First-principles data

PBE0 predicts that Pb2Sb2O4ICl (Amm2) has a transverse speed of sound in a polycrystal of 1.699 km/s and an elastic Debye temperature of 203.5 K.